First-principles data

| Crystal | Symmetry | System | Theory | Hole mass (harmonic mean over directions) [m_e] | Energy relative to the unstrained cell [meV/atom] | Mean in-plane stress, positive in tension [GPa] |
|---|---|---|---|---|---|---|
| Sn3GeO4 | P21 | -3% biaxial strain in the (010) plane | DFT (LDA) | 1.562 | 10.23 | -3.460 |